Compound & Case & Theory & Remark & Distance from the attacked Ge to the leaving Ge [Å] & Distance from the attacked Ge to the molecule's S [Å] & Distance from the molecule's S to the transferred H [Å] & Distance from the leaving Ge to the transferred H [Å] \\
\hline
non-crystalline GeSe & reaction Ge-Ge + H2S → Ge-SH + H-Ge of one molecule with one Ge-Ge bond, at one 2.59 Å bond picked for a low transition state, with the attacked Ge bonded to 3 Se and 1 Ge, and the leaving Ge to 2 Se and 2 Ge at angles of 95°, 100° and 168° to the bond, in the product & r2SCAN+rVV10 & a learned potential made the glass; other bonds change too & 3.47 & 2.69 & 2.60 & 1.54 \\